We ran r2SCAN+rVV10 on the reaction O-VO(OiPr)2* + H → O-VO(OiPr)* + iPrOH (ligand's removal by a hydrogen atom; following O-H* + VO(OiPr)3 → O-VO(OiPr)2* + iPrOH; the grafted V is bonded to one O of the surface) on α-cristobalite SiO2(101) with 4.9 single Si-OH groups per nm² (1.63 nm² cell) (remark: not checked against measurements) and found that its activation barrier (from the adsorbed state) is 0.15 eV, its transition-state energy (relative to the separated reactants) is 0.10 eV, its reverse barrier (from the adsorbed products) is 2.19 eV and its overall barrier (largest rise from any state to a later one, desorption included) is 1.20 eV.